Simulation summary

bare W(110), full inhibitor layer of (diethylamino)trimethylsilane (bound by SiMe3(NEt2) → SiC7H18N* + ½ H2), 1.48 nm² cell, 2.0 molecules per nm²
functional: r2SCAN+rVV10
mean Si-W bond length to the surface: 3.15 Å
mean C-W bond length to the surface: 2.38 Å
mean N-W bond length to the surface: 2.46 Å
mean Bader charge of the largest adsorbed fragment of a molecule: -0.72 e
supercell dipole moment change from the uninhibited surface, positive when the positive end points to the vacuum: 1.73 e Å